DFT results

- BaCu2Mg (R-3m), at the lattice parameters of BaMgAu2: r2SCAN meta-GGA D(E) averaged from about 0.2 eV below to about 0.2 eV above E_F 0.538 states/eV per atom, Fermi velocity averaged over the Fermi surface 5.749 10⁵ m/s, polarization-averaged intraband plasma energy 4.708 eV, intraband plasma energy for polarisation parallel to the basal plane 5.253 eV, unscreened plasma frequency along c 3.365 eV, ρ_0λ averaged over transport directions 15.46 10⁻¹⁶ Ω m²
- CHf2N3Ti2 (Pmm2): DFT (PBEsol) (remark: without LO-TO splitting) highest Γ-point phonon frequency 665 cm-1
- MgScZr (P3m1): optPBE-vdW D(E) averaged from about 0.2 eV below to about 0.2 eV above E_F 1.165 states/eV per atom, polarization-averaged intraband plasma energy 2.924 eV, intraband plasma energy for polarisation parallel to the basal plane 3.162 eV, unscreened plasma frequency along c 2.378 eV, ρ_0λ averaged over transport directions 15.79 10⁻¹⁶ Ω m², ab-plane ρ × λ 13.71 10⁻¹⁶ Ω m²
- C3Nb2W2 (Imm2): r2SCAN meta-GGA ρ_calc 11.73 g/cm^3, mean nearest-neighbour distance 2.127 Å, lattice parameter a 4.366 Å, cell parameter along the b axis 4.406 Å, unit-cell parameter c 8.673 Å, average distance from the Nb site to the atoms in its nearest-neighbour shell 2.186 Å
- La2CdCuSi2 (P-6m2): SCAN heat of formation -0.59 eV atom⁻¹
- CuInSeSnTe3 (P1): DFT (PBEsol) frequency of the lowest Γ-point optical mode (negative values denote imaginary frequencies) 49.89 cm-1
- AuLuPtRh (Pmmm), at the lattice parameters of ScRhPtAu: DFT (PBEsol) (remark: without LO-TO splitting) highest Γ-point phonon frequency 202 cm-1
- 2H-vanadium ditelluride: HSE06 hybrid DFT calculated band gap E_g 0.36 eV
- α-tungsten trioxide (P4/nmm), under +3% shear between [001] and [110]: GLLB-SC calculated smallest direct gap 2.185 eV [experiment: unstrained WO3 (P21/c): smallest direct gap = 3.5 eV (direct optical gap, photoelectrochemical)]
- OS2W (P6/mmm): DFT (PBEsol) D(E) averaged from about 0.4 eV below to about 0.4 eV above E_F 0.373 states/eV per atom, polycrystalline shear modulus in the Voigt-Reuss-Hill approximation 64.20 GPa, modulus of elasticity (Hill average) 159.5 GPa, elastic tensor component C11 191.9 GPa, elastic tensor component C12 47.42 GPa, elastic tensor component C13 20.10 GPa
- BaGaSc (P4/nmm): DFT (PBEsol) elastic tensor component C33 56.45 GPa, elastic tensor component C44 13.12 GPa, polycrystalline Poisson's ratio ν (Hill average) 0.284, polycrystalline P-wave velocity 3.524 km s⁻¹, polycrystalline transverse sound velocity 1.936 km s⁻¹, Θ_D (elastic) 208.1 K
- RuTaV2 (F-43m): optB88-vdW D(E) averaged from about 0.2 eV below to about 0.2 eV above E_F 0.656 states/eV per atom, Fermi velocity averaged over the Fermi surface 4.430 10⁵ m/s
- Fe4HfRu (F-43m): r2SCAN meta-GGA D(E) averaged from about 0.2 eV below to about 0.2 eV above E_F 0.506 states/eV per atom, spin polarisation in the vicinity of the Fermi level -31.38 %, max. atomic spin moment m_s 2.744 μ_B
- N3Ta2Zr (Ima2): revTPSS (remark: doubtful: it includes the strain energy of another functional's geometry) heat of formation -1.35 eV atom⁻¹
- CHfNNb (P4/mmm): PET-OMAD-S (machine-learned potential) (remark: without LO-TO splitting) highest Γ-point phonon frequency 574 cm-1
- HfS2Se4Zr2 (P3m1), at p = 1.5 GPa: HSE06+D3(BJ) calculated smallest direct gap 1.565 eV
- Br2GeI (C2/m): HSE06+BSE E_B of the lowest-lying direct exciton 1.372 eV, E_X (lowest bright state) 2.524 eV
- AlCu2W (P4/mmm): PET-OMAD-S (machine-learned potential) (remark: doubtful: it relaxed to a cell whose proportions differ from the given one's by over 8%) elastic tensor component C44 116.7 GPa, polycrystalline Poisson's ratio ν (Hill average) 0.323, polycrystalline P-wave velocity 4.865 km s⁻¹, polycrystalline transverse sound velocity 2.486 km s⁻¹, Θ_D (elastic) 351.3 K
- CaO6SeSi (P312), at the lattice parameters of CaGeSeO6: r2SCAN meta-GGA calculated band gap E_g 3.19 eV
- Hf3S8W (P-6m2): r²SCAN+rVV10 frequency of the lowest Γ-point optical mode (negative values denote imaginary frequencies) 13.33 cm-1
- barium disilicide (P6/mmm), ε_[11-20] = -0.5%, uniaxial: BEEF-vdW D(E) averaged from about 0.2 eV below to about 0.2 eV above E_F 0.634 states/eV per atom, Fermi velocity averaged over the Fermi surface 5.368 10⁵ m/s, strain energy E_s -0.497 meV/atom, uniaxial stress (tension positive) 0.298 GPa
- CuNV (P4/nmm), at p = 12 GPa: CHGNet 0.3.0 (machine-learned potential) frequency of the lowest Γ-point optical mode (negative values denote imaginary frequencies) -76.10 cm-1
- CsCl-type CoTi, biaxially strained by +1% in the (110) plane: MEAM (force field) strain energy E_s 2.803 meV/atom, average of the two in-plane principal stresses (tension taken as positive) 3.525 GPa
- HfLu2N3 (P-3m1): HSE12 calculated band gap E_g 0.00 eV
- Al3AsP2 (P-4m2), at p = 2 GPa: r2SCAN meta-GGA (V − V_0)/V_0 -2.196 %
- C15 Laves phase TaV2, ε_[110] = -2%, uniaxial: HISS calculated band gap E_g 0.00 eV [experiment: unstrained TaV2 (C-15, Fd-3m): band gap = 0 eV (a metal, no gap)]
- GaMgRu (I4mm): HSE06 hybrid DFT D(E) averaged from about 0.2 eV below to about 0.2 eV above E_F 0.281 states/eV per atom, Fermi velocity averaged over the Fermi surface 6.755 10⁵ m/s, polycrystalline shear modulus in the Voigt-Reuss-Hill approximation 66.13 GPa, modulus of elasticity (Hill average) 159.4 GPa, elastic tensor component C11 215.3 GPa, elastic tensor component C12 86.65 GPa
- AuNi4 (C2/m): r2SCAN meta-GGA D(E) averaged from about 0.4 eV below to about 0.4 eV above E_F 1.101 states/eV per atom, spin polarisation in the vicinity of the Fermi level -72.67 %, ω_max(Γ) of the simulation cell 279.4 cm-1, max. atomic spin moment m_s 0.837 μ_B
- Al2BN3 (Cmc2_1): r²SCAN-L volume per atom 8.7 Å³/atom
- Ca3Ag2Ga (P4/mmm): MACE-MPA-0 (machine-learned potential) (remark: without LO-TO splitting) highest Γ-point phonon frequency 159 cm-1
- Mn3Pb (P6_3/mmc): HSE06 hybrid DFT heat of formation 0.12 eV atom⁻¹
- Cu3Sn (P63/mmc), +3% biaxial strain in the (11-20) plane, other dimensions held: DFT-LDA D(E) averaged from about 0.2 eV below to about 0.2 eV above E_F 0.287 states/eV per atom, strain energy E_s 20.69 meV/atom, average of the two in-plane principal stresses (tension taken as positive) 7.452 GPa